Br diffusing interstitially in orthorhombic titanium monosilicide (Pnma, #62) (in its stable configuration Br displaces Si and occupies its site, along [010], where diffusion is fastest) was studied in PBEsol + harmonic transition-state theory on rescaled r2SCAN geometries and vibrations (remark: not checked against measurements; the lowest interstitial has a host atom off its site, which may take a high barrier to reach; in the undisturbed crystal it would dissolve less, bind to vacancies more strongly and perhaps move faster; the small cell strains the interstitial, raising its energy; the small cell strains the saddle, raising its energy; one saddle of the network is mostly a move of host atoms, with an assumed prefactor; most of the impurity would be trapped at vacancies, so a measured diffusivity would be lower; reaching this path from the most stable site may cost more), where its log10 diffusivity (m²/s, T = 100 °C) equals -26.2, its log10 diffusivity (m²/s, T = 400 °C) equals -17.7, its log10 diffusivity (m²/s, T = 800 °C) equals -13.8, its diffusion E_a (local Arrhenius slope, 400 °C) equals 1.41 eV and its base-10 logarithm of the Arrhenius prefactor for diffusion in m²/s at 400 °C equals -7.1.